Calculated properties

compound	symmetry	theory	result
BaCdTl	P63/mmc	r2SCAN	ρ 7.47 g/cm^3; signed distance to the hull of all other phases (positive above) 11 meV per atom; cohesive energy E_c 2.17 eV/atom; DOS at the Fermi level 0.57 per eV per atom
LiYb2Cl6	P-31m	r2SCAN	net spin moment 0.11 μB per atom
ScCdCsS3	No. 160	r2SCAN	ρ 4.14 g/cm^3
HfK2S3	No. 12	G₀W₀@r²SCAN, before the exciton	calculated fundamental gap from G0W0 without electron–hole interaction 4.05 eV
Rb2Te2	No. 55	HSE06	calculated band-gap energy 1.64 eV
Ru2LaBaO6	No. 155	r2SCAN	largest atomic magnetic moment 0.87 μB; net magnetization 0.28 T; unsigned degree of spin polarisation at E_F 100 %; magnetic energy difference ΔE = E_other − E_FM (lowest-energy other order) 15.2 meV per magnetic atom
CdNa2S2	No. 62	r²SCAN+rVV10	net spin moment 0.00 μB per atom
BaNi3In4Ga	P6/mmm	r2SCAN	bulk modulus 53 GPa
BeMoB	No. 62	r2SCAN	bulk modulus 254 GPa
UBN2	No. 11	r2SCAN	net spin moment 0.00 μB per atom
Tl3OBr	No. 221	r²SCAN+rVV10	net spin moment 0.00 μB per atom
CsCoO2	Cmce	r²SCAN+rVV10	net spin moment 0.00 μB per atom